## CuAl2 (I4/mcm), free-standing 0.99 nm thick (110) film, 9 atomic layers, both faces Al-terminated and cut 1.35 Å above the next Al layer, with 4.9 Cl atoms/nm² adsorbed in an ordered layer on the top face
DFT (r2SCAN) results
remark: not checked against measurements
E_ads per Cl atom (vs. ½ Cl₂, negative = exothermic, ZPE excluded): -2.59 eV

## Au (Fm-3m), free-standing 0.71 nm thick (111) film, 3 atomic layers, with 6.8 Cl atoms/nm² adsorbed in an ordered layer on the top face
DFT (r2SCAN) results
remark: not checked against measurements; the adsorbed atoms are so close that they probably repel and overlap
E_ads per Cl atom (vs. ½ Cl₂, negative = exothermic, ZPE excluded): -0.65 eV

## Mo (Im3̄m), freestanding (111) thin film (t = 1.18 nm), slab of 13 atomic layers, ordered Cl adlayer (5.8 atoms/nm²) on the top surface
DFT (r2SCAN) results
remark: not checked against measurements
E_ads per Cl atom (vs. ½ Cl₂, negative = exothermic, ZPE excluded): -3.19 eV